1. VCsBr3 (P6_3/mmc, hexagonal), biaxially strained by +3% in the (10-10) plane: HSE06+D3(BJ) (remark: not the ground state) theoretical band gap 3.34 eV